| crystal | symmetry | case | functional | remark | conduction band minimum below the vacuum level [eV] |
|---|---|---|---|---|---|
| LiCoF4 (010) surface | P21/c | 4.8 Å thick layer | WC | not the ground state | 7.4 |
| SnF2 (stannous fluoride) | Fm-3m | (111) surface plane, 6.7 Å thick layer | LAK | - | 1.6 |
| PtS2 (platinum disulfide) | - | ultrathin sheet | PBEsol | - | 4.5 |
| PdHfO3 (11-20) surface | R-3 | 11.0 Å thick layer | r2SCAN | doubtful: the cells may differ in a second way, such as a distortion that only some of them made, so their differences needn't come from the stated change | 5.3 |
| 3R-MoSe2 | R3m | sheet, 4 layers | r2SCAN+rVV10 | doubtful | 4.1 |
| InS (indium monosulfide) | - | P incorporated on the S sublattice (P_S) in a sheet, P doping level: 12.5% | HSE06 | doubtful | 5.8 |
| InGa2N3 (100) surface | Cmc21 | 5.0 Å thick layer | TPSS | - | 4.6 |
| VNbO4 (100) surface | I-4m2 | 3.9 Å thick layer | LDA+U | - | 5.2 |